BaIn2Te2Se2 in C2 by rev-vdW-DF2 (remark: doubtful: it includes the strain energy of another functional's geometry) => formation enthalpy -0.86 eV/atom
PdYAs in P63mc by HSE06 (remark: doubtful: it includes the strain energy of another functional's geometry) => formation enthalpy -1.43 eV/atom